1. Cu10In5B5As2S18 in P1, No. 1, dopants on nearby sites: OFR2 (remark: doubtful: it includes the strain energy of another functional's geometry) interaction energy of the pair (negative for attraction) -0.119 eV